[DD-r2SCAN] β-Si3N4 [P63/m], B on Si's site next to C on Si's site, net spin 0 μB at charge -1 and 1 μB at charge -2 (remark: the pair isn't bound at some charges; from an extrapolated curve; such barriers missed their lab check, and real ones can be far lower): classical capture barrier from the configuration-coordinate curves (electron capture at charge -1) = 0.05 eV
[r2SCAN on HSE06 geometries] cubic Y₂O₃, Hᵢ–Ge_Y pair, charge +1, spin 1/2, on the Y site with 6 O at a mean 2.28 Å, about C1 symmetry, nucleus: O with 1 Ge at 1.82 Å and 3 Y at 2.32 to 2.47 Å, 1.82 Å from the atom with the most spin (remark: this charge is never the stable one): quadrupole coupling eQVzz/h of ¹⁷O = -4.62 MHz, net spin on the atom (in its Voronoi cell) = 0.082 electrons
[hybrid DFT (HSE06)] monoclinic HfO₂, Liᵢ–N_O pair, charge +1, spin 1/2, on the O site with 3 Hf at a mean 2.08 Å, about C1 symmetry, nucleus: N with 1 Li at 2.11 Å and 3 Hf at 2.14 to 2.22 Å, part of the defect and with the most spin (remark: this charge is never the stable one): net p spin on the atom (in its PAW sphere) = 0.523 electrons
[RPBE-D3(0) on r2SCAN+rVV10 geometries] one Br atom on free-standing monolayer 1H-WS2 with two S vacancies, one in each face and as close as they can be (remark: r2SCAN+rVV10 missed the one such barrier measured; bonds of the sheet break open; new bonds form within the sheet; an electronic state is unsure; partly strain, at r2SCAN+rVV10's lattice constant): energy relative to the free atom (at the transition state for passing through) = 2.61 eV, energy relative to ½ Br2 (at the transition state for passing through) = 3.73 eV, energy relative to an adatom on the pristine sheet (at the transition state for passing through) = 3.33 eV